rev-vdW-DF2 predicts that SiH2I2 on a NiSi(010) surface terminated by both Ni and Si atoms (indexed with b < a < c) (remark: some starts fell apart, so it may be short-lived) has a d_min(Si–Ni), adsorbate Si to surface Ni of 2.23 Å, a d_min(H–Ni), adsorbate H to surface Ni of 1.62 Å, a d_min(I–Si), adsorbate I to surface Si of 2.92 Å, a d_max(I-Si) within the adsorbate of 2.63 Å and a d_max(Si-H) within the adsorbate of 1.71 Å.